When the point defect Cl_O (next to 1 Pd) in O4 Pd1 Sr2 (No. 55) (site fraction 1/16) is calculated with r2SCAN+rVV10, the total magnetic moment per cell is 0.999 μB and the maximum local spin moment is 0.497 μB. When Cu substituting for Ca in Sr4CaO5 (I4/m) (1 in 4) is calculated with DD-PBE0 (remark: doubtful), the calculated largest energy gap near the Fermi level is 4.436 eV. We ran r2SCAN on the point defect Va_O× (next to 1 Cu and 3 In) in Al1 Cu1 In4 O8 (No. 216) (28-atom supercell) and found that its average outward displacement of the defect's nearest neighbors is -0.211 angstrom and its largest displacement of a host atom is 0.881 angstrom. When a 2D form of Al1 Ni5 Se2 (No. 139) (layer number N = 1) is calculated with vdW-DF3-opt1, the energy of cleavage is 0.39 J/m2. When As substituting for Si (next to 5 Hf, 3 Pd and 1 Si) in Hf2PdSi2 (C2/m) (1 in 12) is calculated with r2SCAN, the unit-cell parameter a is 10.22 angstrom, the lattice constant b is 3.910 angstrom, the c-axis lattice parameter is 9.449 angstrom, the doped-site bond distance d_avg, averaged over the 9 nearest neighbours is 2.675 angstrom and the relative change in volume per atom is 0.513 %. We ran PBEsol on the (11-20) Pt1 Ru1 surface (No. 166) (d_slab = 5.4 Å) and found that its surface energy is 2.69 J/m2. We ran PBEsol on N substituting for O (site 1 of 3) in SnGe3O8 (Cmmm) (1 in 16) and found that its total magnetic moment per cell is 1 μB and its maximum local spin moment is 0.290 μB. We ran PBEsol on the (11-20) surface of LiAgC2 (P-6m2) (5.6 Å film) and found that its EA is 4.12 eV. We ran LAK on Rh substituting for In in L12 Pt3In (Pm-3m) (1 in 8) and found that its density of states within about 0.4 eV of the Fermi energy is 0.821 states/eV per atom. We ran r2SCAN on the (10-11) Al1 Pt6 Zn8 surface (No. 148) (d_slab = 11.7 Å) and found that its avg. NN distance r_NN is 2.497 angstrom, its slab thickness between the outermost nuclei is 10.01 angstrom and its closest atom–atom distance is 2.456 angstrom. We ran LDA on the (110) Al1 Co1 Rh1 Zn1 surface (No. 216) (d_slab = 4.1 Å) and found that its density of states within about 0.2 eV of the Fermi energy is 1.445 states/eV per atom, its DOS spin polarization near E_F is -66.71 % and its maximum local spin moment is 1.074 μB. We ran r2SCAN+D4 on the point defect Bi_Ca in Ca1 F2 (No. 225) (site fraction 1/16) and found that its total magnetic moment per cell is 1 μB and its maximum local spin moment is 0.323 μB. When Pb1 S1 Sn1 Te1 (No. 47) is calculated with r2SCAN, the volume per atom is 29.9 Å³ per atom. When the point defect Ga_Sn in Bi2 Pd6 Sn1 (No. 8) (site fraction 1/4) is calculated with r2SCAN+SOC, the density of states within about 0.4 eV of the Fermi energy is 0.380 states/eV per atom. We ran OFR2 on Au1 Co1 Cu1 Sn3 (No. 164) (remark: doubtful: it includes the strain energy of another functional's geometry) and found that its ΔE_f is -0.09 eV per atom. When the point defect Cuᵢ× in S1 Se3 Ta1 W1 (No. 164) (36-atom cell, μ_i = μ_i(pure element)) is calculated with HSE06 (remark: doubtful: it includes the strain energy of another functional's geometry), the formation energy is 0.66 eV. We ran PBEsol on Mg2 S5 Se3 Ta4 (No. 6) and found that its isotropic shear modulus μ (Hill approximation) is 55.10 GPa, its isotropic Young's modulus in the Voigt–Reuss–Hill (VRH) scheme is 136.8 GPa, its ω_max(Γ) of the simulation cell is 426.5 cm⁻¹, its ΔH_mix relative to MgTa₂S₄ (Pnnm) and MgTa₂Se₄ (Pnnm) is 8.352 meV per atom, its ν_H is 0.241 and its longitudinal wave velocity of the polycrystalline aggregate is 4.655 km/s. When ScVFe4 (F-43m) is calculated with r2SCAN+rVV10 (remark: doubtful), the density of states within about 0.4 eV of the Fermi energy is 0.737 states/eV per atom, the DOS spin polarization near E_F is -37.99 % and the maximum local spin moment is 2.607 μB. We ran LDA on the (100) Mg1 Rh1 Zr1 surface (No. 129) (d_slab = 6.5 Å) (remark: doubtful: it includes the strain energy of another functional's geometry) and found that its surface energy is 1.99 J/m2. When Be4 O3 S1 (No. 74) is calculated with SevenNet-0 (machine-learned potential), the ω_max(Γ) of the simulation cell is 875.3 cm⁻¹. We ran r2SCAN on the point defect Ta_Sn in rock-salt SnSe (No. 225) (site fraction 1/16) (remark: doubtful) and found that its substitution energy is 1.80 eV. We ran PBEsol on a slab cut parallel to the (100) plane of Fe2 Ni5 Pt2 (approximately 12 Å thick, indexed in the unit cell of the ordered structure) and found that its unit-cell parameter a is 2.598 angstrom, its lattice constant b is 6.819 angstrom, its avg. NN distance r_NN is 2.445 angstrom and its thickness excluding van der Waals radii is 10.36 angstrom. We ran PBEsol on Cu2 Mg4 Y1 (No. 166) and found that its density of states within about 0.2 eV of the Fermi energy is 0.328 states/eV per atom, its isotropic shear modulus μ (Hill approximation) is 29.59 GPa, its isotropic Young's modulus in the Voigt–Reuss–Hill (VRH) scheme is 75.46 GPa, its elastic stiffness constant C11 is 99.87 GPa, its elastic stiffness constant C12 is 21.53 GPa and its elastic stiffness constant C13 is 38.58 GPa. We ran HSE06 on Co1 Pt1 Zn2 (No. 225) (remark: doubtful: it includes the strain energy of another functional's geometry) and found that its ΔE_f is -0.20 eV per atom. When the point defect Pt_Ag in Ag1 Al1 Te2 (No. 122) (site fraction 1/8) is calculated with r2SCAN, the total magnetic moment per cell is 1 μB and the maximum local spin moment is 0.416 μB. When B2 Mo₀.₅W₀.₅ (No. 221) is calculated with SG4, the bulk modulus B_0 is 304 GPa. We ran r2SCAN+D3(BJ)-ATM on a neutral Pt-on-S antisite in PtSTe (C2/m) (36-atom cell, from the pure elements) (remark: doubtful: it includes the strain energy of another functional's geometry) and found that its formation energy is 0.62 eV. Measurements on undoped LiNbO3 (R3c) find an optical gap of 3.78 eV (single crystal, indirect, non-reduced crystal, optical absorption). We ran HSE06 on the point defect Bi_Nb in ilmenite LiNbO₃ (site fraction 1/8) and found that its calculated largest energy gap near the Fermi level is 4.177 eV and its calculated E_LUMO − E_HOMO is 4.177 eV. We ran PBEsol on the point defect Hᵢ× in Cs5 F4 H1 (No. 87) (30-atom supercell) and found that its total magnetic moment per cell is 1 μB and its maximum local spin moment is 0.031 μB. We ran HSE06 on the (101) Mn5 Nb1 V4 surface (No. 123) (d_slab = 11.3 Å) and found that its electron work function is 3.88 eV. When Cu2 Se1 Sn1 Te2 (No. 36) is calculated with PBEsol+D3, the volume per atom is 25.4 Å³ per atom. We ran HSE06+D3(BJ) on Bi2 Po2 Se1 (No. 12) and found that its calculated band gap is 0.25 eV.